Calculations on CdGeI$_4$ (P2/m, #10) with DFT-LDA (remark: doubtful: it includes the strain energy of another functional's geometry) yield a mixing energy relative to GeI$_2$ and CdI$_2$ in the R-3m structure of 5.422 meV atom⁻¹.
Calculations on Cd3GeI8 (R-3m) with DFT-LDA (remark: doubtful: it includes the strain energy of another functional's geometry) yield a mixing energy relative to GeI$_2$ and CdI$_2$ in the R-3m structure of 4.195 meV atom⁻¹.